{"formula": "HfZrO₄ (hafnium zirconate)", "sg": "Pc", "case": "substitutional Sr impurity at the Hf site adjacent to a H interstitial defect, polar orthorhombic phase, Hf and Zr in alternate (001) planes, charge 0, spin 1/2, about C1 symmetry, nucleus: Sr with 8 O at 2.30 to 3.03 Å and 1 H at 2.81 Å, part of the defect, 2.32 Å from the atom with the most spin", "xc": "HSE06", "remark": "this charge is never the stable one; the isotropic part lacks core polarization", "strontium-87 hyperfine tensor eigenvalue closest to zero [MHz]": -12.9, "intermediate-magnitude principal value of the ⁸⁷Sr hyperfine tensor [MHz]": -12.9, "⁸⁷Sr principal hyperfine coupling constant of largest magnitude [MHz]": -34.4}
{"formula": "tetragonal strontium titanium oxide", "sg": "I4/mcm", "case": "substitutional Ru impurity at the Ti site, charge 0, spin 1, about C1 symmetry, nucleus: Sr with 12 O at 2.65 to 2.87 Å, 3.39 Å from the atom with the most spin", "xc": "HSE06", "remark": "some of the distortion may be the host's own; the isotropic part lacks core polarization", "strontium-87 hyperfine tensor eigenvalue closest to zero [MHz]": -0.21, "intermediate-magnitude principal value of the ⁸⁷Sr hyperfine tensor [MHz]": -0.25, "⁸⁷Sr principal hyperfine coupling constant of largest magnitude [MHz]": -0.56}
{"formula": "monoclinic hafnium dioxide", "case": "substitutional Sr impurity at the Hf site adjacent to a substitutional W impurity at the Hf site, charge -1, spin 1/2, about C1 symmetry, nucleus: Sr with 7 O at 2.28 to 2.46 Å, part of the defect, 3.32 Å from the atom with the most spin", "xc": "HSE06", "remark": "the isotropic part lacks core polarization", "strontium-87 hyperfine tensor eigenvalue closest to zero [MHz]": -1.60, "intermediate-magnitude principal value of the ⁸⁷Sr hyperfine tensor [MHz]": -1.67, "⁸⁷Sr principal hyperfine coupling constant of largest magnitude [MHz]": -2.37}